Q: What does PBEsol+D3(BJ) give for SnGeO4 (Cmmm, orthorhombic)?
A: The frequency of the lowest Γ-point optical mode (negative values denote imaginary frequencies) is 37.26 1/cm.

Q: What does MACE-MPA-0+D3(BJ) (machine-learned potential) give for ScYO3 (R3c, rhombohedral) (same cell size and shape as ScBiO3)?
A: The frequency of the lowest Γ-point optical mode (negative values denote imaginary frequencies) is 147.2 1/cm.